Simulation summary

1. ordered LiMg0.5Zn0.5H3 in R3: HISS (remark: doubtful: the cell and its end members may not have kept one structure) alloy formation enthalpy from the R3c parent compounds LiMgH3 and LiZnH3 23.17 meV atom⁻¹